DD-PBE0 gives interstitial H in amorphous In-Zn oxide (In:Zn = 1:5) (150-atom sample no. 5) (remark: a learned potential made the glass; not checked against measurements) a thermodynamic transition level (+1/-1) below E_C (most favorable site per charge state, only hydride configurations at q = -1) of -0.57 eV and a depth of the thermodynamic transition level ε(+1/-1) below the CBM, using the most stable site for each charge of -0.44 eV.
HSE06 (relaxed in HSE06) predicts that a single F-for-O substitution in an amorphous oxide with cation composition In:Ga:Zn = 10:1:1 (at an O site originally bonded to In at 2.15 Å, In at 2.15 Å, In at 2.21 Å, In at 2.21 Å) (remark: a learned potential made the glass; not checked against measurements; one site in one model) has a charge-state transition level (+1/−1) under the CBM of -1.87 eV.
r2SCAN predicts that the +2 charge state of a peroxide created by self-trapping of holes in a-In-Zn-O (In-to-Zn ratio of 1 to 2) (on atoms within a few Å of an O site at the top of the valence band, originally bonded to Zn at 1.89 Å, Zn at 2.00 Å, In at 2.17 Å, In at 2.51 Å) (remark: a learned potential made the glass; not checked against measurements, and a related check on crystals missed; a single hole may be bound too weakly; one site in one model; includes a lasting rearrangement of the glass; the holes would rather be in the valence band) has a charge-state transition level (+2/+1) under the CBM of 1.34 eV and a charge-state transition level (+2/+1) referenced to the VBM of -0.41 eV.
HISS predicts that F on O's site in amorphous InGaZnO4 (cooled at 3 K/ps) (at an O site originally bonded to Zn at 1.96 Å, Ga at 2.02 Å, In at 2.19 Å, In at 2.26 Å) (remark: a learned potential made the glass; not checked against measurements; one site in one model) has a charge-state transition level (+1/−1) under the CBM of -0.36 eV.
HSE06 gives a single N-for-O substitution in an amorphous oxide with cation composition In:Ga:Zn = 1:2:1 (mean over sites) (remark: a learned potential made the glass; not checked against measurements, and a related check on crystals missed; a single hole may be bound too weakly) a donor ionization energy (+1/0) of 1.01 eV, a charge-state transition level (0/−1) under the CBM of 0.95 eV, a charge-state transition level (+1/0) referenced to the VBM of 1.72 eV and an acceptor ionization energy (0/−1) of 1.78 eV.
dielectric-dependent range-separated hybrid r2SCAN predicts that substitutional I on the N site (I_N) in freestanding monolayer h-BN (remark: the conduction band edge is a weakly bound state; such values missed their lab check) has a charge-state transition level (+2/+1) under the CBM of 7.15 eV, a donor ionization energy (+1/0) of 6.20 eV and a charge-state transition level (0/−1) under the CBM of 1.22 eV.
HISS predicts that interstitial oxygen in amorphous indium gallium oxide (In:Ga = 2:1) (at a site where it rests at charge 0 as a peroxide ion, with O bonded to Ga at 2.14 Å, In at 2.24 Å, In at 2.44 Å, and O bonded to Ga at 2.05 Å, In at 2.23 Å, In at 2.40 Å, In at 2.63 Å) (remark: a learned potential made the glass; not checked against measurements, and a related check on crystals missed; one site in one model) has a charge-state transition level (0/−2) under the CBM of 1.72 eV and a charge-state transition level (0/−2) referenced to the VBM of 1.75 eV.
r2SCAN predicts that a single N-for-O substitution in an amorphous oxide with cation composition In:Ga:Zn = 1:3:2 (at an O site originally bonded to Ga at 1.82 Å, Ga at 1.88 Å, Zn at 1.94 Å) (remark: a learned potential made the glass; not checked against measurements, and a related check on crystals missed; a single hole may be bound too weakly; one site in one model) has a donor ionization energy (+1/0) of 1.17 eV, a charge-state transition level (0/−1) under the CBM of 0.74 eV, a charge-state transition level (+1/0) referenced to the VBM of 0.45 eV and an acceptor ionization energy (0/−1) of 0.88 eV.